crystal, symmetry, case, functional, surface energy σ [J m-2]
Pd2Pt3Al2, Ibam, (101) surface, r2SCAN, 1.72
Lu2ZrWRu4, R-3m, (01-18) surface, r2SCAN, 2.10
ScAg3Hg2, P-62m, (0001) surface, r2SCAN, 0.78
MgTiGe3O9, P-1, (01-1) surface, r2SCAN, 1.25